SiOCH, modeled as methylated amorphous SiO2 with 2.8 Si-CH3 and 1.4 OH per nm², reaction O-H* + BCl3 → O-BCl2* + HCl, 1.45 nm² cell, gas at 10 Pa by transition-state theory on optB88-vdW//r2SCAN+rVV10 (remark: r2SCAN+rVV10 missed its lab check on sticking probabilities; one patch of a glass that a learned potential made; the slab may have a lower form) -> E_a(from adsorbed state, 250 °C) in the Arrhenius rate law 0.41 eV, log10 of the surface reaction rate constant relative to the adsorbed state, k in s⁻¹, T = 250 °C 9.1, lg(k_rev/s⁻¹), T = 250 °C 2.2, log10 of the fraction of impinging molecules that react at 250 °C -4.5
amorphous HfO2 with 6.7 OH per 100 Å² of surface, reaction O-H* + HfCpCl3 → O-Hf(C5H5)Cl2* + HCl (HfCpCl3 = trichloro(cyclopentadienyl)hafnium) at a full inhibitor layer of bis(dimethylamino)dimethylsilane (bound by SiMe2(NMe2)2 + H* → SiC4H12N* + C2H7N; 1.7 per nm²), 1.19 nm² cell, gas at 10 Pa by transition-state theory on r2SCAN+rVV10 (remark: not checked against measurements; from a constrained structure, not a true saddle; one patch of a glass that a learned potential made; with estimated vibrations) -> E_a(from adsorbed state, 250 °C) in the Arrhenius rate law 0.12 eV, log10(ν / s⁻¹) of the reaction out of the adsorbed state at 250 °C 11.1, log10 of the surface reaction rate constant relative to the adsorbed state, k in s⁻¹, T = 250 °C 9.9, log10 of the fraction of impinging molecules that react at 250 °C -11.2
clean W(110), reaction AlMe3 → AlMe2* + Me* (AlMe3 = trimethylaluminium) at a full inhibitor layer of aniline (bound by aniline → C6H6N* + ½ H2; 2.0 per nm²), less one molecule per cell,, 1.48 nm² cell, gas at 10 Pa by transition-state theory on optB88-vdW//r2SCAN+rVV10 (remark: not checked against measurements; with estimated vibrations) -> E_a(from adsorbed state, 250 °C) in the Arrhenius rate law 0.21 eV, log10 of the surface reaction rate constant relative to the adsorbed state, k in s⁻¹, T = 250 °C 11.1, lg(k_rev/s⁻¹), T = 250 °C 7.3, log10 of the fraction of impinging molecules that react at 250 °C 0.0
amorphous Si3N4 with 4.3 NH2 and 4.3 NH per 100 Å² of surface, reaction FC6H4NH2 → C6H5FN* + H* (by N-H scission, opening one of the surface's Si-N bonds), 1.16 nm² cell, gas at 10 Pa by transition-state theory on HSE06-D3(BJ)//r2SCAN+rVV10 (remark: r2SCAN+rVV10 missed its lab check on sticking probabilities; a lower path may exist; its edge-sharing tetrahedra may be unusually reactive; one patch of a glass that a learned potential made; the adsorbed and transition states count from slightly different forms of the surface; the slab has a lower form) -> E_a(from adsorbed state, 250 °C) in the Arrhenius rate law 1.47 eV, log10 of the surface reaction rate constant relative to the adsorbed state, k in s⁻¹, T = 250 °C -2.1, log10(r_fwd / s⁻¹) per site at 250 °C, reverse reaction neglected -6.8
amorphous Al2O3 with 7.2 OH per 100 Å² of surface, reaction OH* + Si(nBu)(OH)3 → C4H11O3Si* + H2O (Si(nBu)(OH)3 = butyltrihydroxysilane), 1.11 nm² cell, gas at 10 Pa by transition-state theory on HSE06-D3(BJ)//r2SCAN+rVV10 (remark: r2SCAN+rVV10 missed its lab check on sticking probabilities; one patch of a glass that a learned potential made; the slab has a lower form; with estimated vibrations) -> E_a(from adsorbed state, 250 °C) in the Arrhenius rate law 0.47 eV, log10 of the surface reaction rate constant relative to the adsorbed state, k in s⁻¹, T = 250 °C 9.3, lg(k_rev/s⁻¹), T = 250 °C 12.9, log10 of the fraction of impinging molecules that react at 250 °C 0.0
(2×2) oxygen-covered Ru(0001) surface (¼ ML in threefold hcp sites), reaction Hf(NMe2)4 → C8H23HfN4* + H* (by C-H scission, on the surface's metal atoms; Hf(NMe2)4 = tetrakis(dimethylamido)hafnium), 1.01 nm² cell, gas at 10 Pa by transition-state theory on rev-vdW-DF2//r2SCAN+rVV10 (remark: this method missed its lab check on sticking probabilities; crowded by its periodic images; with estimated vibrations) -> E_a(from adsorbed state, 250 °C) in the Arrhenius rate law 0.59 eV, log10 of the surface reaction rate constant relative to the adsorbed state, k in s⁻¹, T = 250 °C 8.8, lg(k_rev/s⁻¹), T = 250 °C 12.6, log10 of the fraction of impinging molecules that react at 250 °C 0.0